First-principles data

Q: What does DFT (r2SCAN) give for Ca on Si's site in Ni2Si in Pnma?
A: The Bader charge of Ca is 1.14 e, the magnetic moment of Ca is 0 μB, the relaxation volume is 12.4 Å³, the shortest Ca-Ni distance is 2.48 Å and the shortest Ca-Si distance is 3.07 Å.